Formula	Symmetry	System	Theory	Remark	Result
CoNiCu2(11-20) surface	#187	d_slab = 6.2 Å	DFT-PBEsol	-	magnetic moment per atom 0.5 μB/atom
Y2ScTe2	P4/mbm	Hf substituting for Y, 1 in 12	AM05	doubtful: it includes the strain energy of another functional's geometry	ΔE_sub 1.4 eV